Computed values

Ca4Po3Te (space group Pm-3m)
functional: r2SCAN
mean electronic relative permittivity: 6.545
long-wavelength refractive index (mean over directions): 2.558
birefringence (extraordinary less ordinary index): 0.000